{"compound": "hollandite O2Ti", "space_group": "I4/m", "method": "DFT-PBEsol", "remark": "without LO-TO splitting", "highest optical phonon frequency at Γ [cm-1]": 825, "experimental value": "O2Ti (rutile, P42/mnm): highest zone-centre phonon 24.78 THz (B2g mode, Raman scattering)"}
{"compound": "monoclinic GePt5", "space_group": "C2/m", "method": "DFT-PBEsol", "remark": "without LO-TO splitting", "highest optical phonon frequency at Γ [cm-1]": 241}
{"compound": "tetragonal CaGe3Rh", "space_group": "I4mm", "method": "PET-OMAD-S (machine-learned potential)", "remark": "without LO-TO splitting", "highest optical phonon frequency at Γ [cm-1]": 260}
{"compound": "rhombohedral BeCd3S3Te", "space_group": "R3m", "method": "DFT-PBEsol", "remark": "without LO-TO splitting", "highest optical phonon frequency at Γ [cm-1]": 464}
{"compound": "CaRhO6I", "space_group": "P312", "system": "on the lattice of BaRhO6I", "method": "DFT-r2SCAN", "remark": "without LO-TO splitting", "highest optical phonon frequency at Γ [cm-1]": 603}
{"compound": "orthorhombic ClGeH3", "space_group": "Cmc21", "method": "rev-vdW-DF2", "remark": "without LO-TO splitting", "highest optical phonon frequency at Γ [cm-1]": 2113}
{"compound": "orthorhombic Ag2S2Se2SiZn", "space_group": "Fmm2", "method": "DFT-PBEsol", "remark": "without LO-TO splitting", "highest optical phonon frequency at Γ [cm-1]": 459}
{"compound": "InGa5As6", "space_group": "P31m", "system": "+1.5% uniaxial strain along [11-20]", "method": "DFT-r2SCAN", "remark": "without LO-TO splitting", "highest optical phonon frequency at Γ [cm-1]": 266}
{"compound": "monoclinic InS3Sb", "space_group": "C2/m", "system": "(100)-plane biaxial strain: +1%", "method": "HSE06+D3(BJ)", "remark": "without LO-TO splitting", "highest optical phonon frequency at Γ [cm-1]": 329}
{"compound": "monoclinic GaIn2N4Sc", "space_group": "Cm", "system": "(100)-plane biaxial strain: +2%", "method": "DFT-r2SCAN", "remark": "without LO-TO splitting", "highest optical phonon frequency at Γ [cm-1]": 596}
{"compound": "rhombohedral Al3Hf2Pd", "space_group": "R-3m", "method": "HSE12s", "remark": "without LO-TO splitting", "highest optical phonon frequency at Γ [cm-1]": 465}
{"compound": "hexagonal NTa3", "space_group": "P-6m2", "method": "DFT-HSE06", "remark": "without LO-TO splitting", "highest optical phonon frequency at Γ [cm-1]": 584}